Calculated properties

With LAK on r2SCAN geometries, we obtain for a Zn atom (bonded to 4 O; 3.28 Å from the defect) at interstitial H (charge -1; as a hydroxyl; nearest metals Zn at 2.2 Å, Zn at 2.4 Å, Ga at 2.5 Å, Ga at 3.0 Å and Ga at 3.0 Å) in amorphous ternary oxide containing gallium and zinc in a mole ratio of 1 to 1 (remark: such values missed their lab check; a learned potential made the glass; metals trap two of the electrons; includes a lasting rearrangement of the glass) a quadrupole coupling C_Q of ⁶⁷Zn of 26.1 MHz. Calculations on Nb-site Os (Os(Nb)) in Nb₄N₃ in #139 (the lowest of the inequivalent sites) with r2SCAN (remark: not checked against measurements) yield a solution energy (against bulk Os and bulk Nb) of 3.07 eV.